Compound	Space group	System	Method	Volume [Å³/atom]
MnPtNi6	No. 123	2/2 superlattice	r2SCAN meta-GGA	11.6